Simulation summary

* orthorhombic NbRhP [Pnma]: r²SCAN optical reflectivity R at 450 nm 51 %, optical reflectivity R at 550 nm 52 %, optical reflectivity R at 633 nm 54 %, optical reflectivity R at 650 nm 55 %
* monoclinic NiRh₂Se₄ [C2/m]: r2SCAN + SOC orbital magnetic moment of nickel with spins along the b axis 0.054 Bohr magnetons, orbital magnetic moment of rhodium with spins along the b axis 0.010 Bohr magnetons, μ_orb of Ni (spins ∥ [−0.20 0 1]) 0.056 Bohr magnetons, μ_orb of Rh (spins ∥ [−0.20 0 1]) 0.006 Bohr magnetons
* tetragonal MgCrAu₁₄ [P4/mmm]: r²SCAN μ0M 0.18 T, spin polarization of the density of states at the Fermi level -1 %
* tetragonal La₂Pt₄AlSn₃ [P4̄m2]: r²SCAN average interband ε₂ between 800 and 2500 nm 31